{"compound": "Hf2La2O5S2(001) surface", "space_group": "I4/mmm", "method": "DFT-r2SCAN", "surface energy per unit area [J m⁻²]": 0.42}
{"compound": "Hf2O", "space_group": "Pnnm", "method": "DFT-r2SCAN", "electrical resistivity at 300 K [μΩ·cm]": 26.1}
{"compound": "Sc3Ge7", "space_group": "Cmmm", "system": "(151) surface", "method": "DFT-r2SCAN", "surface energy per unit area [J m⁻²]": 0.88}
{"compound": "Ba3O2", "space_group": "I4_1md", "method": "r²SCAN, intrinsic part, bands filled at 300 K", "r2SCAN spin Hall conductivity with spin polarization parallel to the spin current [ħ/e S/cm]": 3, "spin Hall conductivity (r2SCAN) [ħ/e S/cm]": 3}
{"compound": "Cd4Na3", "space_group": "Immm", "method": "r²SCAN+rVV10", "net magnetization [μ_B/atom]": 0.00}
{"compound": "Al2Co15Y2", "space_group": "R-3m", "method": "DFT-r2SCAN", "volume per atom [Å³/atom]": 12.9}
{"compound": "Cu5Sn", "space_group": "C2/m", "method": "DFT-r2SCAN", "volume per atom [Å³/atom]": 13.1}
{"compound": "Ca4Fe3O24Si8Zn", "space_group": "P2", "method": "time-dependent r²SCAN", "position of the main maximum of −Im(1/ε) in TD-DFT [eV]": 23.6}